{"formula": "W4S5Se3", "sg": "#6", "case": "Pm site ordering, fraction of unlike pairs = 46%", "xc": "PBE+D3(BJ)", "calculated energy band gap [eV]": 0.84}
{"formula": "YCrGe2", "sg": "Cmcm", "xc": "DFT (PBEsol)", "calculated energy band gap [eV]": 0.00}
{"formula": "TaZrCN", "sg": "#156", "case": "+2.4% axial strain in the [1-100] direction", "xc": "DFT (PBE)", "calculated energy band gap [eV]": 0.00}
{"formula": "α-Na2MoO4", "case": "uniaxially strained by +1% along [001], zero transverse strain", "measured": "unstrained Na2MoO4 (Fd-3m): optical gap = 4.57 eV (absorption edge from [F(R)hv]^2 plot, UV-Vis diffuse reflectance)", "xc": "rev-vdW-DF2", "calculated energy band gap [eV]": 4.44}
{"formula": "wurtzite AlN", "case": "strained +1.12% in shear between [1-100] and [0001]", "measured": "unstrained AlN (wurtzite, P63mc): band gap = 6.2 eV (298 K)", "xc": "GW (G0W0@PBE)", "calculated energy band gap [eV]": 5.64}
{"formula": "In3GaO6", "sg": "#146", "xc": "r2SCAN meta-GGA", "calculated energy band gap [eV]": 2.01}
{"formula": "CaLu2ZrCu4", "sg": "#166", "case": "+0.75% axial strain in the [0001] direction", "xc": "PW91", "calculated energy band gap [eV]": 0.00}
{"formula": "In3GaS6", "sg": "#146", "case": "-0.75% axial strain in the [11-20] direction", "xc": "HSE06@PBE", "calculated energy band gap [eV]": 1.02}
{"formula": "theta-Al2O3", "measured": "band gap = 7.4 eV (θ)", "xc": "TPSS", "calculated energy band gap [eV]": 4.54}
{"formula": "TaWSe4", "sg": "#10", "xc": "rev-vdW-DF2", "calculated energy band gap [eV]": 0.00}
{"formula": "beta-Ge3N4", "case": "(0001) in-plane biaxial strain of -1%", "xc": "PW91", "calculated energy band gap [eV]": 1.87}
{"formula": "Se3Cl2", "sg": "P21/c", "case": "+1.2% uniaxial strain along [100]", "xc": "HSE06@PBE", "calculated energy band gap [eV]": 2.37}